Calculated properties

crystal  system  method  avg. NN distance r_NN [Å]  distance between the top and bottom atomic planes of the slab [Å]  min. internuclear distance [Å]
(001)-oriented MnP-type nickel monogermanide surface  11.5-Å-thick slab  DFT-PBEsol  2.332  10.27  2.318